Simulation summary

Within LDA, Cd3SO6 (space group P21/m) is found to have an E_form of -1.34 eV atom⁻¹.
Within WC, BaHfO2F2 (space group R3m) is found to have an E_form of -3.62 eV atom⁻¹.
KZnMnF6 (space group Imma) was studied in PBE+U, where its E_form equals -2.81 eV atom⁻¹.
Sc3Y2AlN6 (space group Cm) was studied in SevenNet-l3i5+D3(BJ) (machine-learned potential), where its E_form equals -1.78 eV atom⁻¹.